Calculated properties

r²SCAN+rVV10 run on V3Cu7Li2Te12 (Cmm2), temperature: 300 finished: lattice thermal conductivity in its best direction at 300 K by the Boltzmann equation in r2SCAN = 1.39 W/(m K), mean lattice thermal conductivity with one isotope of each element at 300 K by the Boltzmann equation in r2SCAN = 1.04 W/(m K), share of the heat-carrying phonons' scattering that is by four-phonon collisions at 300 K by the Boltzmann equation in r2SCAN = 22.7 %, free path beyond which half of the heat is carried at 300 K by the Boltzmann equation in r2SCAN = 32.1 nm, lattice thermal conductivity along a at 300 K by the Boltzmann equation in r2SCAN = 1.05 W/(m K), lattice thermal conductivity along b at 300 K by the Boltzmann equation in r2SCAN = 1.39 W/(m K)
DFT-r2SCAN run on Nb2ZrC3 (Immm) finished: density = 7.35 g/cm³, energy above competing phases = 16 meV/atom, cohesive energy = 7.67 eV/atom, states at Fermi level = 0.31 per eV per atom